DFT results

r2SCAN predicts that Y₂Ru₄IrB₄ [No. 69] has a R at λ = 450 nm of 44 %, a R at λ = 550 nm of 42 %, a R at λ = 633 nm of 45 % and a R at λ = 650 nm of 46 %.